ωB97M-V//PBE0-D3(BJ) gives the gas-phase reaction LaCp2Me → LaCp2 + Me (remark: not checked against measurements) a free energy change ΔG for the reaction at 700 K, 1 bar of 168 kJ/mol.